Computed values

| formula | space group | method | result |
|---|---|---|---|
| GaAlAsSb | Pmm2, no. 25 | r2SCAN | formation enthalpy -0.36 eV per atom |
| CuCdGaTe3 | Cm, no. 8 | r2SCAN | mean atomic volume 29.8 A^3/atom |